{"compound": "β-SiC", "system": "Ca_Si, charge +1, 3 unpaired electrons, no free-carrier scattering, 1e20 defects/cm³, 300 K, relaxation-time approximation", "method": "PBEsol (partly with r2SCAN force constants) + T-matrix and Boltzmann transport", "remark": "the same calculation in r2SCAN missed its lab check on dopants that give free carriers; the defect's scattering is probably a little low; leaves out scattering by the defect's spin or reorientation; may not be converged in the phonon mesh; from a small supercell, whose images affect the defect strongly", "phonon frequency (below which 50% of the heat is carried) [THz]": 2.8, "phonon mean free path (below which 50% of the heat is carried) [nm]": 340}